First-principles data

Ti₂Zn₃ in I4/mmm by r²SCAN => Drude plasma frequency 4.58 eV, r.m.s. Fermi speed 5.78 ×10⁵ m/s, interconnect figure of merit ρλ 14.1 ×10⁻¹⁶ Ω m², lowest Drude plasma frequency 2.86 eV, ħω_p (max) 5.23 eV, product of bulk resistivity and mean free path (ρ_0λ) along the optimal axis 11.1 ×10⁻¹⁶ Ω m²